Calculated properties

[HSE06] La4HfTi2O12 [R-3, No. 148]: mean atomic volume = 12.7 Å³/atom
[r2SCAN] Ti9Al3CN2 [P-3m1, No. 164]: mean atomic volume = 14.1 Å³/atom
[PET-OMat-S (machine-learned potential)] V4Pd4AgAu3 [C2, No. 5]: mean atomic volume = 15.2 Å³/atom
[r2SCAN] Sn2GeSi [Ama2]: mean atomic volume = 28.0 Å³/atom
[PBEsol] MnFe8 [I4/mmm, No. 139]: mean atomic volume = 10.8 Å³/atom
[HSEsol] Au2Ag2Ga [C2/c, No. 15]: mean atomic volume = 16.6 Å³/atom
[PET-OMAD-S (machine-learned potential)] BaI4 [P-1, No. 2]: mean atomic volume = 45.4 Å³/atom
[PBEsol] Sr2MoO4 [Fmmm, No. 69]: mean atomic volume = 13.8 Å³/atom